Simulation summary

DFT (r2SCAN) predicts that monoclinic (P21/c) ZrO2 with Ce on 12.5% of the cation sites, with the dopants clustered on neighbouring sites (stress-free, Zr28Ce4O64 cell) (remark: not checked against measurements) has a mean optical permittivity of 5.06.

scalar-relativistic CCSD(T) predicts that the isolated neutral S–Pd diatomic system (lowest electronic state found, head-on collision, by centre-of-mass energy) (remark: not checked against measurements) has a distance of closest approach (at 1 eV) of 1.657 Å, a distance of closest approach (at 3 eV) of 1.586 Å, a distance of closest approach (at 10 eV) of 1.439 Å, a distance of closest approach (at 30 eV) of 1.244 Å, a distance of closest approach (at 100 eV) of 1.004 Å and a distance of closest approach (at 300 eV) of 0.790 Å.

HSE06-D3(BJ)//r²SCAN+rVV10 with a ωB97M-V cluster correction gives the etch step (*CH2)2(*O)SiF + HCl(g) → (*CH2)2SiClF + *OH (HCl breaking the Si-O back bond; CH2 in place of two of the site's O neighbours) on α-cristobalite SiO2(101) with 4.9 single silanols per nm² (1.63 nm² cell) (remark: r2SCAN+rVV10 missed its lab check on barriers; a higher saddle may lie on the way; the saddle covers only a later part of the step; the saddle covers only part of the step) an activation barrier (from the adsorbed state) of 2.05 eV, a transition-state energy (relative to the separated reactants) of 1.55 eV and a reverse barrier of 1.10 eV.

LDA on r²SCAN+rVV10 geometries gives an unsupported 8-cation-layer ZrO2 (100) slab cleaved from the tetragonal P42/nmc phase (indexed on a 3.6 × 3.6 × 5.2 Å cell, with 3 × (O replaced by NH) on each face per 37 Å² cell) (remark: not checked against measurements; it may have no barrier to the lower form; only metastable) a surface energy (mean of both faces, relative to the crystal and free NH3 and H2O at 0 K) of 2.84 J/m2 and an energy relative to the bulk monoclinic (P21/c) phase and free NH3 and H2O at 0 K of 883.1 meV per cation.

r²SCAN+SOC + Boltzmann transport with a constant mean free path gives ScAgSn (space group No. 189) (r2SCAN structure) (remark: not checked against measurements) a transverse orbital magnetoresistance Δρ/ρ (averaged over three axes, with field times mean free path at 100 T nm) of 1.4 %, a transverse orbital magnetoresistance Δρ/ρ (averaged over three axes, with field times mean free path at 1000 T nm) of 69 %, a longitudinal orbital magnetoresistance Δρ/ρ (averaged over three axes, with field times mean free path at 100 T nm) of 0.45 % and a longitudinal orbital magnetoresistance Δρ/ρ (averaged over three axes, with field times mean free path at 1000 T nm) of 12 %.

ωB97X-D3(BJ) gives the pre-reaction complex of the gas-phase oxidative addition IrCl(CO)3 + NH3 → IrH(NH2)Cl(CO)3 (singlet) an entropy at 298 K and 1 bar relative to the separated reactants of -135.8 J/(mol K) and a total Hirshfeld charge on the first reactant's atoms of -0.20 e.

r²SCAN+rVV10 predicts that the reaction HfCp(NMe2)3 → C11H22HfN3* + H* (by C-H scission; HfCp(NMe2)3 = (cyclopentadienyl)tris(dimethylamido)hafnium) at a full inhibitor layer of diethyl sulfide (bound by Et2S → C2H5S* + C2H5*; 2.5 per nm²) on bare (0001) face of ruthenium (1.57 nm² cell) (remark: not checked against measurements; the inhibitors move aside, over an unknown barrier) has a reaction energy (from the separated reactants to the adsorbed products) of 0.07 eV.

optB88-vdW//rev-vdW-DF2 gives the (110) facet of CsCl-type RuSi, Ru/Si-terminated, with adsorbed SiH3 (0.97 nm² cell) (remark: not checked against measurements; the surface itself rearranges; a forced packing, past saturation) a mean formation energy per adsorbate (9.3 per nm², against SiH4(g) and H2(g)) of -0.12 eV.